Calculations on the earliest transition state on the aqueous H2O2 oxidation path of the In-Sb bond of the InSb cluster InCl2(H2O)-SbH2 (3 further explicit waters, etchant at 1 mol/L, multistep oxidation; at this point: In-O forms and 2 H transfers) with B3LYP-D4/C-PCM yield an In-Sb bond distance (bond to the leaving group) of 2.797 angstrom, an imaginary frequency (absolute value) of 368 1/cm, a r(In–O, forming) of 2.313 angstrom and an angle of the bond being formed to the leaving-group bond of 91 degrees.